Calculated properties

Q: What does LDA give for ordered In0.5Al0.5Se (Cc) (remark: doubtful: it relaxed to a cell whose proportions differ from the given one's by over 8%)?
A: The mean electron mass is 0.28 m_e.

Q: What does mBEEF give for K2NaInI4 (P2/m)?
A: The mean electron mass is 0.63 m_e.

Task: estimate the PBEsol result for YGaAl2N4 (P-42m) (on the lattice of InGaAl2N4).
Answer: mean electron mass 0.25 m_e

Q: What does PBEsol give for MgCdNb2S7 (C2) (remark: doubtful: the gap is so narrow that the bands may be inverted)?
A: The mean electron mass is 0.32 m_e.

Task: estimate the PBEsol result for Cu4TaNb3O12 (C2) (remark: doubtful: two programs disagree under PBEsol).
Answer: mean electron mass 1.89 m_e

Q: What does PBEsol give for thallium hafnium bromide (Tl2HfBr6) (C2/m) (remark: doubtful)?
A: The mean electron mass is 1.31 m_e.

Q: What does LDA give for lanthanum scandate (LaScO3) (P21/m)?
A: The mean electron mass is 0.76 m_e.

Task: estimate the r2SCAN+rVV10 result for RbKAgP (P21/m).
Answer: mean electron mass 0.38 m_e